First-principles data

When the isolated neutral W–Os diatomic system (lowest electronic state obtained, classical binary collision, repulsive part of the potential only, energy in the centre-of-mass frame) is calculated with scalar-relativistic ωB97M-V (remark: not checked against measurements), the cross section for momentum transfer at an energy of 100 eV is 5.02 Å², the cross section for momentum transfer at an energy of 300 eV is 3.49 Å², the cross section for momentum transfer at an energy of 1000 eV is 2.15 Å² and the cross section for momentum transfer at an energy of 3000 eV is 1.28 Å². We ran PBE0-D3(BJ) on the gas-phase reaction [AlH2(NEt2)]2 → 2 AlH2(NEt2) (remark: not checked against measurements) and found that its enthalpy of dissociation at 298 K is 238.9 kJ mol⁻¹ and its molar reaction entropy Δ_rS_m at 298 K and 1 bar is 219 J/(mol K). When the reaction O-H* + MoF6 → O-MoF5* + HF at a full inhibitor layer of bis(dimethylamino)dimethylsilane (bound by SiMe2(NMe2)2 + H* → SiC4H12N* + C2H7N; 2.1 per nm²), less one molecule per cell, on amorphous SiO2 surface with an OH density of 4.1 nm⁻² (simulation cell cross-section 1.45 nm²) is calculated with optB88-vdW//r2SCAN+rVV10 (remark: not checked against measurements; one patch of a glass that a learned potential made; the reference layer relaxed to a lower form; the slab has a lower form), the energy of the transition state with respect to the separated reactants is 0.47 eV, the energy change of reaction from isolated reactants to adsorbed products is -0.37 eV and the ΔEr for non-interacting reactants going to non-interacting products is -0.04 eV. When an adlayer of N(CH3)2 on Al/Co-terminated CoAl(110) (0.91 nm² cell) is calculated with r2SCAN+rVV10//rev-vdW-DF2 (remark: not checked against measurements; the surface itself rearranges; at best metastable in rev-vdW-DF2; a forced packing, past saturation; the slab's lower magnetic state isn't used), the adlayer energy of formation normalized per adsorbate, 8.8 adsorbates per nm², reference gases CH4, NH3 and H2 is 3.96 eV. When a freestanding 0.59-nm-diameter nanowire oriented along the [100] direction of titanium nitride [Fm-3m] (12 atoms per unit cell, composition Ti6N6) is calculated with PBEsol on rescaled r2SCAN geometries (remark: not checked against measurements), the energy ΔE above the bulk crystalline phase (T = 0 K) is 0.820 eV per atom and the energy relative to bulk, normalised to the nominal surface area (T = 0 K) is 2.05 J/m2. We ran HISS on an N vacancy in the near-interface region of Si3N4 on polar-face Al0.25Ga0.75N (interface 2: N-polar Al0.25Ga0.75N(000-1) against Si3N4, site 3.3 Å into Al0.25Ga0.75N with 1 Al and 3 Ga neighbours) (remark: one site in one model; not converged with the cell's size; the same calculation in HSE06 missed its lab check) and found that its defect transition level (+3/+1) above EV of Al0.25Ga0.75N is 1.44 eV. We ran DFT-HSE06 on a Cr_Hf center in monoclinic hafnium oxide [P21/c] (M_tot = 2 μ_B at q = +2, M_tot = 1 μ_B at q = +1) (remark: the same atoms are lower as another defect) and found that its mass-weighted displacement ΔQ between charge states +2 and +1 is 3.56 amu^½ Å and its maximum ionic displacement between the +2 and +1 charge states is 0.26 angstrom. When the gas-phase dissociative electron attachment e⁻ + InCl2(NHtBu) → InCl(NHtBu) + Cl⁻ is calculated with B2GP-PLYP-D3(BJ)//ωB97X-D3(BJ) (remark: not checked against measurements), the thermochemical threshold at 0 K is 0.29 eV. We ran ωB97M-V//ωB97X-D3(BJ) on the gas-phase ligand exchange MoO2(acac)2 + AlH3 → MoH(O)2(acac) + AlH2(acac) (acac: acetylacetonate) (remark: not checked against measurements) and found that its enthalpy change of the reaction at 298 K is -145.9 kJ mol⁻¹, its ΔG_rxn (100 °C, 1 bar) is -160.2 kJ mol⁻¹, its ΔG_rxn (200 °C, 1 bar) is -164.3 kJ mol⁻¹, its ΔG_rxn (300 °C, 1 bar) is -168.3 kJ mol⁻¹ and its ΔG_rxn (400 °C, 1 bar) is -172.3 kJ mol⁻¹. When the gas-phase reaction Cu(nacnac)(PEt3) → Cu(nacnac) + PEt3 (nacnac: N,N'-dimethyl-2,4-pentanediiminato) is calculated with ωB97M-V//PBE0-D3(BJ) (remark: this method missed its lab check), the DH_298 (bond dissociation enthalpy) is 144.6 kJ mol⁻¹, the ΔrG (298 K, 1 bar) is 92 kJ mol⁻¹, the ΔrG (500 K, 1 bar) is 54 kJ mol⁻¹ and the ΔrG (700 K, 1 bar) is 16 kJ mol⁻¹. When one Ag atom on an ideal, vacancy-free InSe ML membrane (freestanding) is calculated with rev-vdW-DF2 on r2SCAN+rVV10 geometries (remark: the same calculation in r2SCAN+rVV10 missed its lab check; may not be converged), the depth of the deepest binding site below the free-atom energy (positive if bound) is 0.86 eV and the transition-state energy relative to the isolated atom, for passage through the sheet is -0.03 eV. When the short-circuited TiN(111)/wz-Al0.67Sc0.33N(0001)/TiN(111) heterostructure with each electrode terminated by its Ti plane (8 cation planes thick, ordered alloy with zigzag chains of the rarer cation, rock-salt TiN strained to fit the film, abrupt single-domain model, with 2/3 N added for each outermost cation at its top interface, at the top electrode) is calculated with LDA on r2SCAN+rVV10 geometries (remark: the same calculation in r2SCAN+rVV10 missed its lab check; the electrode is strained by up to 5.6%; an electrode reconstructed; includes any change in the interface's bonding), the change in electron Schottky barrier height on polarization reversal (P away from minus toward the electrode) is 0.18 eV. We ran LAK ΔSCF on r2SCAN geometries on an In atom (neighbours O at 2.10, 2.10, 2.15 and 2.19 Å; H at 1.87 Å; nearest metal Zn at 2.92 Å; 1.87 Å from the defect) at interstitial H (charge -1; as H on metal; nearest metals In at 1.9 Å, In at 2.0 Å, In at 2.2 Å, In at 3.2 Å and Zn at 3.3 Å) in amorphous ternary oxide containing indium and zinc in a mole ratio of 5 to 1 (remark: not checked against measurements; a learned potential made the glass; usually not the lowest form at this charge; without the cell's charged background, about 0.2 eV higher per unit of positive charge) and found that its In 3d chemical shift in binding energy, referenced to the average of all In sites in the defect-free film is 0.19 eV. We ran DFT-HSE06 on defect complex of an oxygen vacancy and an added sulfur atom near the a-SiO2/a-InGaZnO4 heterointerface (z = 0.8 Å into amorphous InGaZnO4, with z = 0 at interface 1) (remark: one site in one model; not checked against measurements) and found that its Eb(S) at constant q = +1 (vs. free S atom, Eb > 0 means bound) is 3.62 eV and its Eb(S) at constant q = 0 (vs. free S atom, Eb > 0 means bound) is 4.90 eV. We ran BEEF-vdW on rescaled rev-vdW-DF2 geometries on substitutional W at a site 1.4 Å below the Mo(100) surface (remark: the same calculation in rev-vdW-DF2 missed its lab check on pure metals) and found that its substitutional energy of W at the Mo site (μ_W and μ_Mo from the pure solids) is 0.04 eV and its E_segr from a like site at 4.6 Å depth to this site (negative if exothermic) is 0.02 eV. When the reaction GaCl(g) → GaCl* (adsorption of a growth species) on clean GaN(11-20) surface (periodic surface cell, 1.14 nm²) is calculated with RPBE//r2SCAN+rVV10 (remark: not checked against measurements), the adsorbate binding energy Eb (negative if bound) is -0.91 eV. When a W_Zr center in monoclinic zirconia [P21/c] (M_tot = 0 μ_B at q = +2, M_tot = 1 μ_B at q = +1) is calculated with DFT-HSE06 (remark: the host also self-traps holes; such values missed their lab check), the emission linewidth at 0 K for hole capture by the +1 charge state is 0.54 eV. We ran PBEsol ΔSCF on r2SCAN+rVV10 geometries on an N atom (bonded to 2 C and Ta; one of 3 alike) of intact adsorbed Ta(NMe2)5 on bare, unpassivated (110) RuAl (coverage 1.00 × 10¹⁴ cm⁻²) (remark: its lab check passed, but had no case like this; at best metastable, as a reacted form is lower) and found that its N 1s core-level binding energy relative to EF (calibrated against one experimental peak) is 398.07 eV. When the reaction S-S + HF → S-F + H-S of one molecule with one S-S bond in amorphous-phase GeS2 (at one 2.05 Å bond picked as typical, with the attacked S bonded to 1 S and 1 Ge, and the leaving S to 2 S at an angle of 107° to the bond) is calculated with r2SCAN+rVV10 (remark: this method missed its lab check on reaction energies; a learned potential made the glass), the ΔEr with respect to the isolated gas molecule and the empty glass host (exothermic if < 0) is 1.30 eV. We ran harmonic transition-state theory on r2SCAN+rVV10//rev-vdW-DF2 on CH2OH(ads) → CHOH(ads) + H(ads) on the Ru(0001) surface (remark: the same calculation in rev-vdW-DF2 missed its lab check on barriers) and found that its 200 °C forward rate constant, log10(k/s⁻¹) is 11.1, its 300 °C forward rate constant, log10(k/s⁻¹) is 11.5, its 400 °C forward rate constant, log10(k/s⁻¹) is 11.7 and its log10 of the reverse rate constant in s⁻¹ at 300 °C, per site at unit coverages is 8.1. When the isolated neutral Sc–Au diatomic system (lowest-energy state found, ratio of the interatomic potential to the unscreened nuclear repulsion) is calculated with scalar-relativistic r2SCAN (remark: not checked against measurements), the screening function at r = 1.3 Å is 0.00211, the screening function at r = 1.4 Å is 0.00143, the screening function at r = 1.5 Å is 0.000942, the screening function at r = 1.6 Å is 0.000593, the screening function at r = 1.8 Å is 0.000137 and the screening function at r = 2 Å is -0.000112. We ran r2SCAN + Landauer transport on the (101) twin boundary in C54 TiSi2 decorated with F interstitials (solute loading 1.24 atoms nm⁻², a the shortest axis, c the longest) (remark: this method missed its lab check on pure metals' clean boundaries; may not be converged) and found that its solute-induced increase in specific grain boundary resistance is 0.125 fΩ m², its Sharvin-corrected specific resistance is 1.11 fΩ m², its ⟨R⟩, average electron reflection probability is 41.6 % and its ballistic Landauer conductance per unit area is 0.3756 ×10¹⁵ S/m². We ran r2SCAN+rVV10 on hexafluoroacetylacetone (enol) adsorbed on hydroxylated wurtzite ZnO(10-10), with 3.0 terminal OH, 3.0 bridging OH and 3.0 H2O per nm² (adsorbed as the whole molecule, 0.75 per square nanometre) (remark: not checked against measurements; at best metastable, as a reacted form is lower in r2SCAN+rVV10) and found that its adsorption energy E_ads (negative = exothermic) is -0.77 eV. When an O dangling bond (backed by one Si) with added H near the interface of SiO2 on Si(001) (model 4) (z = 3.1 Å into amorphous SiO2, with z = 0 at interface 2) is calculated with HISS (remark: one site in one model; a lower structure may be missing; the same calculation in HSE06 missed its lab check), the H binding energy with respect to the isolated atom, Fermi energy at the valence-band edge of Si (positive if binding is favourable) is 4.72 eV, the H detachment energy to a free atom (electron chemical potential at Si midgap, positive if bound) is 4.02 eV and the binding energy relative to an isolated H atom with the Fermi level at the Si conduction band minimum (positive = bound) is 3.31 eV. We ran r2SCAN+rVV10//rev-vdW-DF2 on the reaction Ir(CH2CHCCH2)(Cp)* → Ir(Cp)* + CH2CHCCH2* on Ir(111) (remark: the same calculation in rev-vdW-DF2 missed its lab check) and found that its activation energy from the adsorbed reactant is 0.09 eV. We ran HSE06-D3(BJ)//r2SCAN+rVV10 on a neutral Sn atom on Si's site in clean Si(001)-2×1, with its top layer of P (2.36 nm² cell) (remark: r2SCAN+rVV10 missed its lab check; includes a rearrangement of the surface) and found that its segregation energy from the ninth atomic layer to the third atomic layer (under a dimer row) (negative if favourable) is 0.45 eV. When the first transition state in the aqueous cleavage of the Si-O bond of Si(OSiH3)(OH)2-OSiH3 (a cluster model of SiO2) by HF (1 further explicit water, etchant at 1 mol/L, associative path; at this point: Si-F forms and 2 H transfers) is calculated with B3LYP-D4/C-PCM, the d(Si–O) for the bond to the leaving group is 1.691 angstrom, the magnitude of the imaginary frequency ν‡ is 215 1/cm, the forming Si–F bond distance is 2.052 angstrom and the angle between the forming bond and the leaving-group bond is 179 deg. When the reactant complex of the gas-phase reaction HfCl4 + SiF(OH)(OSiH3)2 → Hf(OSiF(OSiH3)2)Cl3 + HCl (singlet; second reactant: a molecular model of a silanol beside a fluoride; surface modeled: silica) is calculated with ωB97X-D3(BJ), the distance between the H and Cl atoms that become bonded in the reaction is 2.62 angstrom and the Mayer bond order of the H–Cl bond formed in the reaction is 0.03. When a Mg_Ga-C_O pair in monoclinic gallium oxide (energetically preferred configuration in each charge state) is calculated with DFT-HSE06 (remark: the pair may not be bound; the supercell may bias an open shell's anisotropy; not checked against measurements), the min eig(Pij), elastic dipole tensor, q = -2, EF − E_VBM = 0 (positive for expansion) is 14.0 eV, the second-largest principal value of the elastic dipole tensor Pij at q = -2 with the Fermi level at the valence band edge (positive sign for expansion) is 14.8 eV and the maximum eigenvalue of the elastic dipole tensor Pij for q = -2 and EF = E_VBM (positive = expansive) is 16.5 eV. We ran RPBE on N at the Rh Σ3 (111)[1-10] symmetric tilt GB (fcc) (areal solute density 1/0.75 nm⁻²) (remark: only its sign in r2SCAN was checked against measurements) and found that its solute-induced change in the work of separation per solute atom in the Rice-Wang model, solute staying where cleavage leaves it (negative = embrittling) is -0.37 eV. When the isolated neutral K–Ge diatomic system (state: lowest found, energy reference: free atoms) is calculated with scalar-relativistic MP2 (remark: not checked against measurements), the pair interaction energy at an interatomic distance of 1.1 Å is 70.90 eV, the pair interaction energy at an interatomic distance of 1.2 Å is 47.69 eV, the pair interaction energy at an interatomic distance of 1.3 Å is 32.27 eV, the pair interaction energy at an interatomic distance of 1.4 Å is 22.08 eV, the pair interaction energy at an interatomic distance of 1.5 Å is 15.31 eV and the pair interaction energy at an interatomic distance of 1.6 Å is 10.76 eV. We ran r2SCAN+rVV10 on the removal of one surface atom as PtCl4(g) on Pt(111) slab, initially bare, with Cl surface coverage of 5.0 atoms per square nanometre (0.80 nm^2 surface supercell) (remark: not checked against measurements; an upper bound; r2SCAN+rVV10's magnetism here may be an artefact) and found that its minimum removal energy over the sites sampled, any ligands coming from the surface is 6.79 eV.